r2SCAN ΔSCF on r2SCAN+rVV10 geometries run on bare Mo(110) slab, surface Mo atom (bonded to 10 Mo, and to Cl of the adsorbate; 0.1 Å above the adsorbate-free surface's top heavy atom; one of 2 alike) beside intact adsorbed Si(nPr)Cl3, adsorbate coverage of 0.89 per nm² (remark: its lab check passed, but had no case like this; at best metastable, as a reacted form is lower) finished: Mo 3d5/2 binding energy (referenced to the Fermi level, calibrated to one measured line) = 227.74 eV, Mo 3d5/2 chemical shift referenced to the substrate's own Mo 3d5/2 line = -0.16 eV, initial-state contribution to the substrate-referenced molybdenum 3d5/2 binding-energy shift = -0.01 eV, ΔBE_final(Mo 3d5/2) vs. substrate peak = -0.15 eV